Th2AsPTe2 (#115) by r2SCAN+SOC -> mean atomic volume 27.1 Å3/atom
SnBiSbTe4 (#160), sheet, 1-layer by LDA (remark: doubtful) -> EA 4.43 eV
MgGeTiSnO6 (R3) by PBEsol+U -> me* 0.68 m_e
AlGaB2P4 (P3m1), neutral B-on-P antisite (site 2 of 4), 32-atom cell, from the pure elements by PBEsol -> E_form 1.55 eV
LuZrSb (#139) by PBE -> mean atomic volume 24.4 Å3/atom
HfTaB2 (P4/mmm) by r2SCAN -> mean atomic volume 12.9 Å3/atom
Pt4S3Se5 (#156), Cl_S (site 1 of 3), 1 out of 9 by r2SCAN+D3(BJ) -> density of states within about 0.4 eV of the Fermi energy 0.240 states/eV per atom
Zn3GaBN4 (#9) by PBEsol -> harmonic mean of the directional hole effective masses 0.944 m_e